Computed values

When YLuK2F8 in P4/mmm is calculated with BEEF-vdW (remark: doubtful: it includes the strain energy of another functional's geometry), the formation energy is -3.8 eV per atom.
We ran PBEsol on PbCdAg2SSe3 in Amm2 and found that its formation energy is -0.2 eV per atom.
When CdSnPb2Te4 in R3m (R3m order with 10% unlike pairs) is calculated with r2SCAN, the formation energy is -0.4 eV per atom.
When Ag3Au2 in P2/m is calculated with LDA, the formation energy is 0.0 eV per atom.